Simulation summary

FeBrF2 (P4/nmm) by r²SCAN+U -> computed min. direct gap 1.92 eV